Computed values

compound & space group & case & method & remark & result \\
\hline
CaAgScS$_3$ & P2$_1$/m & Ca vacancy & HSE06 & further charges may be stable & transition level ε(0/2+) measured from the VBM 0.20 eV; transition level ε(0/2+) measured down from the CBM 1.35 eV; transition level ε(2−/0) measured from the VBM 0.22 eV; transition level ε(2−/0) measured down from the CBM 1.34 eV \\
Ca$_3$Ni$_2$O$_7$ & Cmc2$_1$ & - & r²SCAN & - & formation enthalpy -2.08 eV atom⁻¹ \\
MoSi2-type Ti$_2$Pd(101) & I4/mmm & Ti-terminated, with Pd beneath & r²SCAN & - & specific surface energy 2.21 J/m^2 \\
zincite (ZnO) & - & In substituting for Zn next to Ga substituting for Zn & HSE06 & - & binding energy for Fermi level at the valence band maximum (isolated defects minus complex) -0.49 eV; binding energy for Fermi level in the middle of the gap (isolated defects minus complex) -0.49 eV; binding energy for Fermi level at the conduction band minimum (isolated defects minus complex) -0.49 eV; binding energy for neutral pair from neutral constituents (isolated defects minus complex) -0.49 eV \\
KGeH$_3$ & P2$_1$/m & Ga substituting for Ge & r²SCAN with HSE06 band edges & further charges may be stable & transition level ε(−/+) measured from the VBM 1.93 eV; transition level ε(−/+) measured down from the CBM 1.18 eV \\
BaCu2SnSe4 & Ama2 & (100) surface, ending in half a plane of Ba over Se, from the bulk band edges & r²SCAN+rVV10 & - & conduction band minimum below the vacuum level 2.96 eV \\
Ba$_4$Ti$_3$O$_{10}$ & Fmm2 & Al substituting for Ti, on the 8c site with fractional coordinates (0, 0.14, 0.49) & r²SCAN with HSE06 band edges & - & transition level ε(−/0) measured from the VBM 0.87 eV; transition level ε(−/0) measured down from the CBM 2.97 eV \\
Ti$_2$VC$_2$(001) & C2/m & V-terminated, with TiC beneath & r²SCAN & - & workfunction 3.34 eV \\